Computed values

We ran r2SCAN+D3(BJ) on ScSbSe$_{3}$ in P2$_{1}$/m, no. 11 (+2% uniaxial strain along [100]) and found that its distance from scandium to the furthest atom in its first coordination sphere is 2.841 angstrom and its mean lateral strain ε$_{lat}$ is -0.579 %.
We ran r²SCAN on ScGe2 in Cmcm (+1% biaxial strain in the (001) plane) and found that its distance from scandium to the furthest atom in its first coordination sphere is 3.102 angstrom and its strain along the (001) plane normal is -0.613 %.
When Sc3As2S in Immm (at 15 GPa) is calculated with r²SCAN, the distance from scandium to the furthest atom in its first coordination sphere is 2.600 angstrom and the volume change is -11.58 %.
When YSc$_{2}$In$_{2}$N$_{5}$ in Cm, no. 8 (+1.5% biaxial strain in the (001) plane) is calculated with r²SCAN, the distance from scandium to the furthest atom in its first coordination sphere is 2.378 angstrom and the strain along the (001) plane normal is -1.077 %.